We ran r²SCAN on HfTiNi (space group Cmcm, orthorhombic) and found that its average Bader volume per Hf atom is 16.9 Å^3, its average Bader volume per Ti atom is 12.8 Å^3 and its average Bader volume per Ni atom is 18.0 Å^3. When Ti2Ga2Al (space group Cmc21, orthorhombic) is calculated with r²SCAN, the average Bader volume per Ti atom is 12.0 Å^3, the average Bader volume per Ga atom is 20.8 Å^3 and the average Bader volume per Al atom is 13.5 Å^3.